* MgTa2O5 (space group Cmcm): r2SCAN calculated density 7.74 g/cc, energy relative to competing phases 209 meV/atom, E_coh per atom 6.75 eV per atom
* Cs2Ga2(O2)(PO4)2 (space group P-1): r2SCAN+U calculated density 3.77 g/cc
* Ni2AlZr2N5 (space group C2/m): r2SCAN calculated density 6.38 g/cc, energy relative to competing phases 153 meV/atom, E_coh per atom 5.84 eV per atom
* ZrTa5C2 (space group P4/mmm): r2SCAN calculated density 13.51 g/cc, energy relative to competing phases 174 meV/atom, E_coh per atom 7.95 eV per atom, D(EF) 0.55 per eV per atom
* Ga3S4 (space group Cc): r2SCAN+rVV10 calculated density 3.63 g/cc, energy relative to competing phases 17 meV/atom, E_coh per atom 3.84 eV per atom
* LiV5O7F (space group R3m): r2SCAN+U calculated density 4.37 g/cc, energy relative to competing phases 41 meV/atom
* MgGe2Se5 (space group P-1): r2SCAN+rVV10 calculated density 4.57 g/cc, energy relative to competing phases 88 meV/atom, E_coh per atom 3.45 eV per atom
* Bi2HgSe4 (space group R-3m): r2SCAN+rVV10 calculated density 8.11 g/cc, energy relative to competing phases 36 meV/atom, E_coh per atom 2.73 eV per atom
* CoNi2Zn2P2S2 (space group P1): r2SCAN+rVV10 calculated density 5.30 g/cc, energy relative to competing phases 92 meV/atom, E_coh per atom 4.13 eV per atom, D(EF) 0.29 per eV per atom
* MoCu6 (space group P3): r2SCAN calculated density 9.33 g/cc, energy relative to competing phases 47 meV/atom, E_coh per atom 4.10 eV per atom, D(EF) 0.35 per eV per atom
* Ga2MoO6 (space group P63/mmc): r2SCAN calculated density 4.64 g/cc, energy relative to competing phases 137 meV/atom, E_coh per atom 5.10 eV per atom
* Be4BP (space group Pnma): r2SCAN calculated density 2.19 g/cc, energy relative to competing phases 100 meV/atom, E_coh per atom 4.21 eV per atom, D(EF) 0.06 per eV per atom
* MoBO3 (space group R-3c): r2SCAN+U calculated density 5.06 g/cc
* Y2CoTi2N5 (space group C2/m): r2SCAN calculated density 6.04 g/cc, E_coh per atom 6.17 eV per atom, D(EF) 0.081 per eV per atom
* Ba3NiTe4 (space group Pmmm): r2SCAN calculated density 5.34 g/cc, energy relative to competing phases 163 meV/atom, E_coh per atom 3.96 eV per atom, D(EF) 0.42 per eV per atom
* Pt2TeSe4 (space group P-3): r2SCAN+rVV10 calculated density 8.68 g/cc, energy relative to competing phases 30 meV/atom, E_coh per atom 4.00 eV per atom, D(EF) 0.04 per eV per atom
* BaCrHfO6 (space group P-1), without spin polarization: r2SCAN calculated density 5.94 g/cc, E_coh per atom 6.14 eV per atom
* BaFe2TiO6 (space group C2/m): r2SCAN+U calculated density 5.05 g/cc, energy relative to competing phases 52 meV/atom
* BiCuInSe4 (space group P3m1): r2SCAN+rVV10 calculated density 6.70 g/cc, energy relative to competing phases 19 meV/atom, E_coh per atom 3.32 eV per atom, D(EF) 0.13 per eV per atom
* YAg3PdO4 (space group P1): r2SCAN calculated density 7.00 g/cc, energy relative to competing phases 104 meV/atom, E_coh per atom 4.37 eV per atom, D(EF) 0.08 per eV per atom
* AgCuRhTiO4 (space group P2/m): r2SCAN+U calculated density 6.13 g/cc, energy relative to competing phases 163 meV/atom, D(EF) 0.19 per eV per atom
* K3OsTa2O6(BO3)2 (space group Ima2): r2SCAN calculated density 5.70 g/cc, energy relative to competing phases 20 meV/atom, E_coh per atom 6.13 eV per atom
* Ti3AlP4 (space group P-3m1): r2SCAN+rVV10 calculated density 3.70 g/cc, energy relative to competing phases 83 meV/atom, E_coh per atom 5.18 eV per atom, D(EF) 0.35 per eV per atom
* Mn4N3 (space group R-3m): r2SCAN calculated density 5.39 g/cc, energy relative to competing phases 82 meV/atom, E_coh per atom 4.40 eV per atom, D(EF) 0.18 per eV per atom
* Rh2CoSb (space group I4/mmm): r2SCAN calculated density 11.02 g/cc, energy relative to competing phases 46 meV/atom, E_coh per atom 4.78 eV per atom, D(EF) 0.30 per eV per atom
* InVTe3 (space group P21/m): r2SCAN+rVV10 calculated density 5.95 g/cc, energy relative to competing phases 90 meV/atom, E_coh per atom 3.43 eV per atom, D(EF) 0.14 per eV per atom
* V3CN2 (space group P63/mmc): r2SCAN calculated density 6.10 g/cc, energy relative to competing phases 58 meV/atom, E_coh per atom 6.25 eV per atom, D(EF) 0.28 per eV per atom
* Zn3VO5 (space group I41/a): r2SCAN+U calculated density 5.33 g/cc, energy relative to competing phases 88 meV/atom
* CuIn3Si2 (space group Pmc21), without spin polarization: r2SCAN calculated density 5.80 g/cc, E_coh per atom 3.38 eV per atom, D(EF) 0.291 per eV per atom
* Hf5Fe2Cu (space group Cmcm): r2SCAN calculated density 12.42 g/cc, E_coh per atom 5.66 eV per atom, D(EF) 0.877 per eV per atom
* Mn2TaSi (space group Fm-3m): r2SCAN calculated density 10.69 g/cc, energy relative to competing phases 171 meV/atom, E_coh per atom 5.04 eV per atom, D(EF) 0.67 per eV per atom
* LiZnIn3Bi4 (space group P-43m): r2SCAN+rVV10 calculated density 7.13 g/cc, energy relative to competing phases 5 meV/atom, E_coh per atom 2.50 eV per atom, D(EF) 0.01 per eV per atom